Compound	System	Functional	Remark	Length of the breaking Mo-O bond in the transition state [Å]	Magnitude of the imaginary frequency at the transition state in the rigid-slab approximation [cm⁻¹]	Bader charge on the adsorbate in the transition state (net) [e]	ZPE difference between transition state and initial state [eV]
the reaction MoO2Br2* → MoOBr2* + O* on Si-terminated tetragonal MoSi2(112) precovered with 8.1 Cl per nm²	1.24 nm² cell	rev-vdW-DF2	the layer has a lower arrangement that the search missed; the surface itself rearranges; the layer rearranges into a higher form than its reference, and a lower one may exist; may include a further rebuilding of the surface	2.35	29	-2.82	0.01